Simulation summary

We ran r²SCAN+rVV10 on WNiTe4 (No. 11) and found that its E_f is -0.1 eV per atom.

When a zinc blende BP(110) slab is calculated with r²SCAN+rVV10, the VBM depth below vacuum is 5.7 eV.

When MgCaS2 (No. 166) is calculated with a fit to the RPA's screening (on r²SCAN's bands), the range-separation parameter of the model dielectric function is 1.29 Å⁻¹.

We ran r2SCAN on a CaSe(10-13) slab (No. 194) and found that its surface energy γ is 0.7 J m⁻².

We ran HSEsol on Cd6Cu12Ge5PoTe24 (No. 5) and found that its ρ is 6.18 g/cm³ and its decomposition energy (negative if stable) is 18 meV per atom.

We ran r2SCAN on HfY2N2 (No. 194) and found that its ρ is 7.63 g/cm³, its decomposition energy (negative if stable) is 149 meV per atom, its E_coh per atom is 6.28 eV per atom and its DOS at the Fermi level is 0.32 per eV per atom.

When a CoFe6Mn(10-14) slab (No. 166) is calculated with r2SCAN, the surface energy γ is 2.3 J m⁻².

We ran r2SCAN on Cu11Ba (No. 141) (slab: large) and found that its r²SCAN adsorption energy of H is -0.50 eV, its energy of adsorption of CH3 (r²SCAN meta-GGA) is 0.38 eV and its r2SCAN adsorption energy of H relative to that of CH3 is -0.88 eV.

When an Al2ZnZr(212) slab (No. 123) is calculated with r2SCAN, the work function Φ is 4.1 eV.

When a Bi11InPd6(031) slab (No. 25) is calculated with RPBE, the RPBE adsorption energy of COOH is 0.06 eV, the RPBE adsorption energy of HCOO is -0.77 eV and the difference in adsorption energies ΔΔE_ads(COOH − HCOO) at the RPBE level is 0.84 eV.

When SnIn2ZnAs4 (No. 121) is calculated with HSE06, the computed VBM–CBM gap is 0.5 eV.

We ran r2SCAN on LuMg2Rh2 (I4/mmm) and found that its ρ is 8.16 g/cm³, its decomposition energy (negative if stable) is 6 meV per atom, its E_coh per atom is 4.39 eV per atom and its DOS at the Fermi level is 0.36 per eV per atom.

We ran DD-r²SCANH on TiMgN2 (No. 227) and found that its DD-r2SCANH minimum direct gap minus fundamental gap is 0.00 eV.

We ran r2SCAN on Ga16Pt7Zr6 (No. 225) and found that its E_f is -0.7 eV per atom.

When TlHg2Ca4CsC16 (No. 164) is calculated with r²SCAN+rVV10, the weighted surface energy of the Wulff shape is 0.74 J m⁻², the percentage area of the main crystallographic form in the equilibrium habit is 68 %, the flatness of the crystal's equilibrium form is 4.44, the Wulff shape elongation is 1, the Wulff shape sphericity Ψ is 0.65 and the energy of formation of a 5 nm nanocrystal is -0.025 eV per atom.

We ran the study of a defect (r²SCAN+rVV10, against HSE06's band edges) on H_i in ordered Cd0.75Zn0.25Te (No. 156) and found that its energy of formation of the defect with the Fermi energy at the gap centre, in the growth limit that favours it is 1.98 eV.

When Cs6Pd3C4 (R-3) is calculated with r2SCAN, the shear modulus μ is 10 GPa and the Young's modulus E is 27 GPa.

When Ni7Si (Fm-3m) is calculated with r2SCAN, the B0 is 224 GPa.

We ran r²SCAN+U on MnSrSeO6 (No. 149) and found that its total magnetic moment per atom is 0.0 Bohr magnetons per atom.

We ran r²SCAN+rVV10 on BiSn2In (No. 59) and found that its volume is 28 Å³ per atom.

We ran r2SCAN on Be4HgTe5 (No. 119) and found that its volume is 25 Å³ per atom.

When PdTeO3 (No. 11) is calculated with optB88-vdW, the volume is 15 Å³ per atom.

When Zn7Si3O12Te (No. 218) is calculated with r2SCAN, the volume is 14 Å³ per atom.

We ran r2SCAN on V_Te^0 in Ca16Si3Sb2Te7 (No. 1) (Te-rich) and found that its E_f is 4.2 eV.